DFT results

formula; case; functional; remark; result
gas-phase reaction SiF3N(CH3)2 → SiF3NCH3 + CH3; -; rev-vdW-DF2//PBE0-D3(BJ); -; molar reaction enthalpy at 298 K 363.8 kJ mol⁻¹
half-OH, half-H terminated Si(100)-(2×1) surface (one of each per dimer, every OH on the same side of the row); etch step (*Si)2(*SiH)Si(OH) + HF(g) → (*Si)2SiF(OH) + *SiH2 (HF breaking the Si-Si dimer bond), 1.18 nm² cell; ωB97M-V//r2SCAN+rVV10 with a CCSD(T) cluster correction; not checked against measurements; "pre-reaction adsorption energy, negative for a bound state -0.65 eV; product energy with respect to the separated reactants -1.50 eV"
the gas-phase dissociative ionization e⁻ + IrCp(CO) → IrCp + CO⁺ + 2 e⁻; -; PBE0-D3(BJ)//ωB97X-D3(BJ); "not checked against measurements; a ground state's spin is unsure"; minimum energy thermochemically required for the reaction at 0 K 17.09 eV
amorphous indium gallium zinc oxide with an atomic ratio of In:Ga:Zn = 4:2:3; "O atom (neighbours Ga at 1.91 Å (which has 4 O), Zn at 2.00 Å (3 O), In at 2.13 Å (5 O); 2.35 Å from the defect) at an O vacancy holding one H (charge -1; as H on metal; the missing O was bonded to 1 In, 1 Ga and 2 Zn; nearest metals Zn at 1.6 Å, In at 2.0 Å, In at 2.2 Å, Zn at 2.3 Å and Ga at 3.0 Å)"; LAK on r2SCAN geometries; "such values missed their lab check; a learned potential made the glass; it may ionize in a larger cell; metals trap two of the electrons, and in HSE06 such forms are almost never as stable as charge +1"; "¹⁷O quadrupole coupling C_Q (eQV_zz/h) 4.62 MHz; asymmetry parameter η of the electric field gradient tensor 0.66"